{"compound": "PdKCsH2", "space_group": "I4mm, no. 107", "method": "r2SCAN meta-GGA", "harmonic mean of the directional hole effective masses [m_0]": 1.738}
{"compound": "InRb2CsBr4", "space_group": "P2/m, no. 10", "method": "r2SCAN meta-GGA", "remark": "doubtful", "harmonic mean of the directional hole effective masses [m_0]": 2.393}
{"compound": "Cd3Mg2Se3Te2", "space_group": "R3m, no. 160", "method": "r²SCAN+SOC", "harmonic mean of the directional hole effective masses [m_0]": 0.292}
{"compound": "LuLiS2", "space_group": "P-3m1, no. 164", "method": "DFT (PBEsol)", "harmonic mean of the directional hole effective masses [m_0]": 0.473, "modulus of rigidity (Hill average) [GPa]": 33.25, "aggregate Young's modulus Y (VRH) [GPa]": 81.99, "elastic stiffness constant C11 [GPa]": 128.1, "elastic stiffness constant C12 [GPa]": 35.32}
{"compound": "Be2Na2PAs", "space_group": "P-6m2, no. 187", "method": "DFT-LDA", "harmonic mean of the directional hole effective masses [m_0]": 0.351}
{"compound": "Ag4OSe", "space_group": "P4mm, no. 99", "method": "r²SCAN+D3(BJ)", "remark": "doubtful: it relaxed to a cell whose proportions differ from the given one's by over 8%", "harmonic mean of the directional hole effective masses [m_0]": 0.448}
{"compound": "Ba4SrTe5", "space_group": "R-3m", "method": "rev-vdW-DF2", "harmonic mean of the directional hole effective masses [m_0]": 0.284, "modulus of rigidity (Hill average) [GPa]": 20.26, "aggregate Young's modulus Y (VRH) [GPa]": 50.58, "elastic stiffness constant C11 [GPa]": 58.80, "elastic stiffness constant C12 [GPa]": 16.85}
{"compound": "WTeCl4", "space_group": "P-1, no. 2", "method": "r²SCAN+D3(BJ)-ATM", "harmonic mean of the directional hole effective masses [m_0]": 1.639}